With hybrid DFT (HSE06), we obtain for B2 CoGa in Pm-3m, cubic (at 15 GPa) a density of states within about 0.2 eV of the Fermi energy of 0.250 states/eV per atom and an average band velocity magnitude at E_F of 4.067 10⁵ m/s.
With DFT (r2SCAN), we obtain for tetragonal Zr2Si3C5 in I-4m2, tetragonal a density of states within about 0.2 eV of the Fermi energy of 0.082 states/eV per atom.
Calculations on triclinic C10H5FN2 in P-1, triclinic with HSE06+D3(BJ) (remark: without LO-TO splitting) yield an ω_max(Γ) of 3253 cm⁻¹.
With r2SCAN+rVV10, we obtain for Sn2WMoSe8 in P3m1 a reflectivity at 589 nm of 39.43 %, a refractive index at a wavelength of 589 nm of 3.955, an imaginary part of the refractive index at 589 nm of 1.252, a refractive index at a wavelength of 193 nm of 1.761 and an imaginary part of the refractive index at 193 nm of 2.494.
With PET-OMat-S (machine-learned potential), we obtain for AsS in Fm-3m (remark: doubtful: it includes the strain energy of another functional's geometry) a ΔH_f of 0.25 eV atom⁻¹. Measurements on AsS (realgar (β)) find a formation enthalpy of -33.6 kJ/mol, or -0.174 eV/atom (298 K).
With DFT (r2SCAN), we obtain for rhombohedral CoPdSi4 in R-3m, rhombohedral (on the lattice of RuPdSi4) a density of states within about 0.2 eV of the Fermi energy of 0.188 states/eV per atom.
Calculations on monoclinic FePt3Ni8 in P2/m, monoclinic (-3% biaxial strain in the (100) plane) with SevenNet-l3i5 (machine-learned potential) yield a volume per atom of 11.8 Å³/atom.
Calculations on hexagonal ordered Hg0.5Zn0.5S0.5Se0.5 in P63mc, hexagonal with Stillinger-Weber (force field) yield a volume per atom of 24.0 Å³/atom.
With SevenNet-l3i5 (machine-learned potential), we obtain for orthorhombic Ta6MoW4Ir in Imm2, orthorhombic a volume per atom of 16.9 Å³/atom.
With r2SCAN+D3(BJ), we obtain for triclinic C12H10Br2CdN2O4 in P-1, triclinic a ΔH_f of -0.44 eV atom⁻¹.
With DFT (r2SCAN), we obtain for hexagonal Pt3Ge in P63/mmc, hexagonal a volume per atom of 15.2 Å³/atom.
With r2SCAN+rVV10, we obtain for orthorhombic SrNiIn in Pnma, orthorhombic a density of states within about 0.4 eV of the Fermi energy of 0.632 states/eV per atom.
With MACE-MPA-0 (machine-learned potential), we obtain for hexagonal Pd2Au3In3 in P-62m, hexagonal a second-order elastic constant C44 of 26.15 GPa, a VRH Poisson's ratio of 0.376, a longitudinal wave velocity of the polycrystalline aggregate of 3.013 km s⁻¹, a polycrystalline transverse sound velocity of 1.341 km s⁻¹ and a θ_D from elastic constants of 167.9 K.
With DFT (PBEsol), we obtain for rhombohedral NiAu in R-3m, rhombohedral (on the lattice of PtAu) a total magnetic moment per atom of 0.26 Bohr magnetons per atom.
Calculations on monoclinic V5Pd in C2/m, monoclinic with hybrid DFT (HSE06) yield a density of states within about 0.2 eV of the Fermi energy of 0.560 states/eV per atom.
Calculations on A15 Nb3Ge (-1.5% biaxial strain in the (111) plane, other dimensions held) with DFT (r2SCAN) (remark: doubtful: the cells may differ in a second way, such as a distortion that only some of them made, so their differences needn't come from the stated change) yield a density of states within about 0.2 eV of the Fermi energy of 1.241 states/eV per atom, an energy relative to the unstrained structure of 9.167 meV per atom and an avg. in-plane stress (+ = tension) of -6.260 GPa.
With PET-OMat-S (machine-learned potential), we obtain for tetragonal K2CrCl2Br2 in I4/mmm, tetragonal a wavenumber of the lowest-lying optical phonon at the Brillouin zone centre (negative if imaginary) of 55.46 cm⁻¹.
With r2SCAN+D3(BJ), we obtain for monoclinic TiVPtS6 in Cm, monoclinic (on the lattice of TiVPtSe6) a total magnetic moment per atom of 0.11 Bohr magnetons per atom.
With DFT (PBEsol), we obtain for MoAu8 in I4/mmm a wavenumber of the lowest-lying optical phonon at the Brillouin zone centre (negative if imaginary) of 51.32 cm⁻¹.
With vdW-DF2, we obtain for cubic perovskite BaNbO3 in Pm-3m, cubic (at 2 GPa) a VRH Poisson's ratio of 0.271, a longitudinal wave velocity of the polycrystalline aggregate of 6.668 km s⁻¹, a polycrystalline transverse sound velocity of 3.740 km s⁻¹ and a θ_D from elastic constants of 507.1 K.
Calculations on tetragonal NiIn5 in I4/mcm, tetragonal (+1.5% biaxial strain in the (001) plane) with DFT (LDA) yield a computed energy gap of 0.00 eV.
With DFT (r2SCAN), we obtain for trigonal Ca3Ga3Sn2VO14 in P321, trigonal a median optical excitation energy of 7.196 eV.
Calculations on PdIn2Br4Cl2 in I4/mmm (-1% uniaxial strain along [001]) with DFT (r2SCAN) yield a volume per atom of 28.5 Å³/atom.
With DFT (LDA), we obtain for trigonal ordered In0.75Ga0.25P0.75As0.25 in P3m1, trigonal a ΔH_f of -0.21 eV atom⁻¹.
Calculations on LaPdCuZn in R3m with PET-OMat-S (machine-learned potential) yield a bulk modulus of 70 GPa.
With DFT (PBEsol), we obtain for HfO2 in Pca21 (-2.25% uniaxial strain along [001], other dimensions held) a m_e* of 1.65 m₀.
With WC, we obtain for CaPt2GaSn in P4/nmm a density of states within about 0.2 eV of the Fermi energy of 0.561 states/eV per atom.
Calculations on rhombohedral In7As4Sb3 in R3, rhombohedral with DFT (PBEsol) yield a second-order elastic constant C44 of 20.49 GPa, a VRH Poisson's ratio of 0.297, a H_V (empirical estimate) of 3.510 GPa, a longitudinal wave velocity of the polycrystalline aggregate of 3.772 km s⁻¹, a polycrystalline transverse sound velocity of 2.028 km s⁻¹ and a θ_D from elastic constants of 215.0 K.
Calculations on orthorhombic TiTaNi2Al4 in Pmm2, orthorhombic with DFT (PBEsol) yield a ΔH_f of -0.33 eV atom⁻¹.
Calculations on orthorhombic CoRu6Cu5 in Immm, orthorhombic with PET-OMat-S (machine-learned potential) (remark: without LO-TO splitting) yield an ω_max(Γ) of 248 cm⁻¹.
With PET-OMat-S (machine-learned potential), we obtain for CdMg4S2Se3 in I-4m2 a volume per atom of 25.9 Å³/atom.
Calculations on orthorhombic Pt5Ga3 in Pbam, orthorhombic (-2% uniaxial strain along [001]) with hybrid DFT (HSE06) yield a density of states within about 0.4 eV of the Fermi energy of 0.222 states/eV per atom, an energy relative to the unstrained structure of 2.721 meV per atom and a uniaxial stress (+ tensile, − compressive) of -2.848 GPa.